* Ag4TeO4S (No. 198), P_S defect, substitution level 1/4: PBEsol calculated widest band gap in the vicinity of the Fermi level 0.838 eV, calculated energy separation between the highest filled and lowest empty states 0.000 eV
* K2CdAsH (No. 11), Va_H^0 defect, supercell size: 30 atoms: HSE06 calculated widest band gap in the vicinity of the Fermi level 0.717 eV, calculated energy separation between the highest filled and lowest empty states 0.717 eV, total spin magnetic moment of the cell 1 μB
* Cd4SSe3 (No. 25): r2SCAN calculated widest band gap in the vicinity of the Fermi level 1.109 eV, calculated energy separation between the highest filled and lowest empty states 1.109 eV
* Cu2MnSiS4 (No. 31), Si_Cu^0 defect, supercell size: 32 atoms: LDA calculated widest band gap in the vicinity of the Fermi level 0.276 eV, calculated energy separation between the highest filled and lowest empty states 0.276 eV
* alpha-SnS (Pnma): TPSSh calculated widest band gap in the vicinity of the Fermi level 1.400 eV, calculated energy separation between the highest filled and lowest empty states 1.400 eV [measured: band gap 1.1 eV]
* LaGaSe2 (No. 6), Te_Se defect (next to 1 Ga), x_Te = 8.33%: M08-HX calculated widest band gap in the vicinity of the Fermi level 2.925 eV, calculated energy separation between the highest filled and lowest empty states 2.925 eV
* BaZnCl4 (No. 60), Cl_i^0 defect, supercell size: 24 atoms: HSE12 calculated widest band gap in the vicinity of the Fermi level 3.554 eV, calculated energy separation between the highest filled and lowest empty states 2.584 eV, total spin magnetic moment of the cell 1 μB, highest spin magnetic moment among all atomic sites 0.612 μB
* ScIn4GaN6 (No. 8): DD-RSH-CAM calculated widest band gap in the vicinity of the Fermi level 1.704 eV, calculated energy separation between the highest filled and lowest empty states 1.704 eV